{"compound": "half-Heusler lithium zinc antimonide", "method": "DFT-HSE06", "clamped-ion dielectric permittivity ε(∞)": 13.94, "lowest optical phonon frequency at Γ [cm-1]": 175, "frequency of the highest optical mode at the Γ point (LO–TO splitting included) [cm-1]": 262}
{"compound": "KAgTe", "space_group": "P4/nmm, No. 129", "system": "element: Ag", "method": "PBEsol, harmonic", "lowest ω_opt(Γ) (PBEsol, negative if imaginary) [cm-1]": 16, "PBEsol wavenumber of the highest mode at q = 0 with no LO-TO correction [cm-1]": 134, "lowest phonon frequency at cell-doubling q-points (PBEsol, negative if imaginary) [cm-1]": -11, "PBEsol minimum phonon frequency ω_min (negative if imaginary, otherwise set to 0) [cm-1]": -11, "maximum phonon frequency (PBEsol) [cm-1]": 144}
{"compound": "KNi3Bi5", "space_group": "P6/mmm, No. 191", "method": "DFT-r2SCAN", "enthalpy of formation [eV per atom]": -0.08}
{"compound": "InS", "space_group": "Pnnm", "method": "DFT-r2SCAN", "DOS effective mass of electrons mde [m_e]": 0.69, "electron effective mass in the lightest direction [m_e]": 0.23, "electron effective mass in the heaviest direction [m_e]": 0.75, "CB to CB+1 separation ΔE at the CBM k-point [eV]": 0.89, "hole density-of-states effective mass [m_e]": 1.06, "hole effective mass in the lightest direction [m_e]": 0.38, "experiment": "electron mass 0.4 m_e (orthorhombic)"}
{"compound": "Ti3O4F2", "space_group": "P4/mmm", "method": "r2SCAN+rVV10", "enthalpy of formation [eV per atom]": -3.40}
{"compound": "AuBr (gold(I) bromide)", "space_group": "P42/ncm, No. 138", "method": "DFT-HSE06", "calculated bandgap energy [eV]": 2.59}
{"compound": "NaTiNSe", "space_group": "Pmmn", "method": "r2SCAN+rVV10", "enthalpy of formation [eV per atom]": -1.50}
{"compound": "kappa-aluminum oxide", "method": "DFT-r2SCAN", "clamped-ion dielectric permittivity ε(∞)": 3.03, "min. optical phonon freq. [cm-1]": 137, "frequency of the highest optical mode at the Γ point (LO–TO splitting included) [cm-1]": 952, "inverse effective dielectric constant (1/ε∞ − 1/ε_0)": 0.242, "experiment": "Al2O3 (R-3c): electronic permittivity 3.1 (single crystal, 300 K)"}